First-principles data

Q: What does transition-state theory on r2SCAN+rVV10 give for the reaction Hf(NEtMe)4 → C12H31HfN4* + H* (by C-H scission; Hf(NEtMe)4 = tetrakis(ethylmethylamido)hafnium) at a full inhibitor layer of 3-hexyne (bound by hexyne → C6H9* + ½ H2; 2.7 per nm²) on pristine Cu(111) (1.48 nm² supercell, gas pressure 10 Pa) (remark: not checked against measurements; a product has no bond to the surface, and might desorb; an unconfirmed saddle; the inhibitors move aside, over an unknown barrier; with estimated vibrations)?
A: The log10 of the backward rate constant (s⁻¹) at 250 °C is 11.3.

Task: estimate the transition-state theory on HSE06-D3(BJ)//r2SCAN+rVV10 result for the reaction O-H* + HfCp(NMe2)3 → O-Hf(C5H5)(NMe2)2* + HNMe2 (HfCp(NMe2)3 = (cyclopentadienyl)tris(dimethylamido)hafnium) at a full inhibitor layer of bis(dimethylamino)dimethylsilane (bound by SiMe2(NMe2)2 + H* → SiC4H12N* + C2H7N; 1.7 per nm²) on amorphous HfO2 with 6.7 OH per nm² (1.19 nm² cell, gas at 10 Pa) (remark: not checked against measurements; a product has no bond to the surface, and might desorb; a surface atom is drawn up, over an unknown barrier; one patch of a glass that a learned potential made; with estimated vibrations).
Answer: log10 of the backward rate constant (s⁻¹) at 250 °C 3.9

Task: estimate the transition-state theory on r2SCAN+rVV10 result for the reaction O-H* + SiMe2Cl2 → O-SiMe2Cl* + HCl (SiMe2Cl2 = dichlorodimethylsilane) on amorphous SiO2 with 4.1 OH/nm² (1.45 nm² supercell, gas pressure 10 Pa) (remark: this method missed its lab check on sticking probabilities; one patch of a glass that a learned potential made; the reference surface relaxed to a lower form; the slab has a lower form).
Answer: log10 of the backward rate constant (s⁻¹) at 250 °C 2.7 and decadic logarithm of the reaction probability per incident molecule at 250 °C -8.0

Q: What does transition-state theory on optB88-vdW//r2SCAN+rVV10 give for the reaction B2H6 → B2H6* (in which its B-H bond parts) on amorphous Si3N4, surface groups: 4.3 NH2/nm² + 4.3 NH/nm² (1.16 nm² supercell, gas pressure 10 Pa) (remark: r2SCAN+rVV10 missed its lab check on sticking probabilities; its edge-sharing tetrahedra may be unusually reactive; one patch of a glass that a learned potential made; other bonds change too; the slab has a lower form)?
A: The log10 of the backward rate constant (s⁻¹) at 250 °C is 7.0.

Task: estimate the transition-state theory on optB88-vdW//r2SCAN+rVV10 result for the reaction Mo(PhEt)2 → C16H19Mo* + H* (by C-H scission; Mo(PhEt)2 = bis(ethylbenzene)molybdenum) on pristine W(110) (1.13 nm² supercell, gas pressure 10 Pa) (remark: r2SCAN+rVV10 missed its lab check on sticking probabilities; a lower, reacted state exists; crowded by its periodic images).
Answer: log10 of the backward rate constant (s⁻¹) at 250 °C 4.8

Task: estimate the transition-state theory on r2SCAN+rVV10 result for the reaction Mo(PhEt)2 → C16H19Mo* + H* (by C-H scission; Mo(PhEt)2 = bis(ethylbenzene)molybdenum) on pristine Mo(110) (1.12 nm² supercell, gas pressure 10 Pa) (remark: this method missed its lab check on sticking probabilities; a lower path may exist; crowded by its periodic images).
Answer: log10 of the backward rate constant (s⁻¹) at 250 °C -0.8

Q: What does transition-state theory on optB88-vdW//r2SCAN+rVV10 give for the reaction Ta(NMe2)5 → C10H29N5Ta* + H* (by C-H scission; Ta(NMe2)5 = pentakis(dimethylamido)tantalum) at a full inhibitor layer of bis(dimethylamino)dimethylsilane (bound by SiMe2(NMe2)2 → SiC6H17N2* + ½ H2; 1.9 per nm²) on pristine Ru(0001) (1.57 nm² supercell, gas pressure 10 Pa) (remark: not checked against measurements; a product has no bond to the surface, and might desorb; an unconfirmed saddle; the inhibitors move aside, over an unknown barrier; with estimated vibrations)?
A: The log10 of the backward rate constant (s⁻¹) at 250 °C is 7.0.

Task: estimate the transition-state theory on optB88-vdW//r2SCAN+rVV10 result for the reaction Ru(EtCp)2 → C14H17Ru* + H* (by C-H scission, on the surface's metal atoms; Ru(EtCp)2 = bis(ethylcyclopentadienyl)ruthenium) at a full inhibitor layer of N,N-dimethylaniline (bound by PhNMe2 → C8H10N* + ½ H2; 2.2 per nm²) on TiN(100) (clean surface) (1.78 nm² supercell, gas pressure 10 Pa) (remark: not checked against measurements; a higher saddle may lie on the way; with estimated vibrations).
Answer: log10 of the backward rate constant (s⁻¹) at 250 °C 6.3 and decadic logarithm of the reaction probability per incident molecule at 250 °C -25.6

Q: What does transition-state theory on rev-vdW-DF2//r2SCAN+rVV10 give for the reaction [C4H9O3P]H* + Hf(NMe2)4 → [C4H9O3P]Hf(NMe2)3* + HNMe2 (Hf(NMe2)4 = tetrakis(dimethylamido)hafnium) at a full inhibitor layer of butylphosphonic acid (bound by BuPO3H2 + OH* → PC4H10O3* + H2O; 5.4 per nm²) on amorphous Al2O3 with 7.2 OH per nm² (1.11 nm² cell, gas at 10 Pa) (remark: not checked against measurements; a chelated product may be lower; a product has no bond to the surface, and might desorb; from a constrained structure, not a true saddle; one patch of a glass that a learned potential made; other bonds change too; the reference layer relaxed to a lower form; the slab has a lower form; the top may be a constrained point on the way into the layer; with estimated vibrations)?
A: The log10 of the backward rate constant (s⁻¹) at 250 °C is 0.2.

Task: estimate the transition-state theory on rev-vdW-DF2//r2SCAN+rVV10 result for the reaction O-H* + hexyne → O-(hexyne·H)* (hexyne = 3-hexyne) on amorphous MoO3, OH coverage 4.1 nm⁻² (native MoOx model) (1.46 nm² supercell, gas pressure 10 Pa) (remark: this method missed its lab check on sticking probabilities; a structure isn't fully relaxed; one patch of a glass that a learned potential made).
Answer: log10 of the backward rate constant (s⁻¹) at 250 °C -3.7

Task: estimate the transition-state theory on optB88-vdW//r2SCAN+rVV10 result for the reaction butanal → C4H7O* + H* (by C-H scission) on bare C54-TiSi2(001) (1.57 nm² cell, gas at 10 Pa) (remark: r2SCAN+rVV10 missed its lab check on sticking probabilities; other bonds change too; the slab has a lower form).
Answer: log10 of the backward rate constant (s⁻¹) at 250 °C 9.2 and decadic logarithm of the reaction probability per incident molecule at 250 °C 0.0